DFT results

formula	symmetry	system	theory	result
Sc2TiNbO7	Cm	-	PBEsol	Debye temperature (elastic) 485.7 K
L10 VPt	-	+1% strain applied along the [001] axis	MEAM (force field)	wavenumber of the lowest-lying optical phonon at the Brillouin zone centre (negative if imaginary) 216.0 cm⁻¹